{"formula": "Ga2AlSbAs2", "sg": "C2", "xc": "MACE-MPA-0 (machine-learned potential)", "bulk modulus B0 [GPa]": 58}
{"formula": "MgCd2ZnS4", "sg": "P3m1", "case": "neutral S vacancy defect (next to 3 Cd and 1 Zn), 32-atom cell, chemical potentials of the pure elements", "xc": "DFT-r2SCAN", "E_form [eV]": 2.93}